First-principles data

Cu3NiBa2Si2 (space group #156) by HSE06 hybrid DFT => D(E) averaged from about 0.2 eV below to about 0.2 eV above E_F 0.288 states/eV per atom, polycrystalline shear modulus in the Voigt-Reuss-Hill approximation 27.66 GPa, polycrystalline Young's modulus (Hill) 72.36 GPa, second-order elastic constant C11 146.6 GPa, second-order elastic constant C12 50.95 GPa, second-order elastic constant C13 18.06 GPa
Lu2SiSe (space group #166) by AM05 => D(E) averaged from about 0.2 eV below to about 0.2 eV above E_F 0.251 states/eV per atom, average Fermi velocity 5.146 10⁵ m/s